Computed values

Task: estimate the r²SCAN+U result for monoclinic TlMoF4 in C2/c.
Answer: me* (DOS) 0.61 mₑ, 300 K effective density of conduction-band states NC 1.2e+19 per cm³, energy separation to the next conduction band of the same spin 0.21 eV, effective mass of a hole (m*h) 3.9 mₑ, effective hole mass for density of states calculations 5.9 mₑ and NV (300 K) 3.6e+20 per cm³

Q: What does r2SCAN give for Co3Sn2S2 in R-3m?
A: The absolute value of the spin moment μS at the Co site (SOC included) is 0.44 μ_B and the spin contribution to the total magnetic moment with SOC is 1.00 μB per formula unit.

Task: estimate the r²SCAN+U result for Cs3MoF8 in Cmc21.
Answer: number of electrons in occupied 5p states per Cs atom 6.0, Cs 5p-band center vs. VBM (occupied states) -6.13 eV, number of electrons in occupied 4d states per Mo atom 3.1, Mo 4d-band center vs. VBM (occupied states) -5.20 eV, number of electrons in occupied 2p states per F atom 5.6 and F 2p-band center vs. VBM (occupied states) -3.57 eV

Task: estimate the r2SCAN result for monoclinic K3InF6 in P2_1/c.
Answer: mean Bader charge on potassium atoms 0.90 e, mean Bader charge on indium atoms 2.17 e and mean Bader charge on fluorine atoms -0.81 e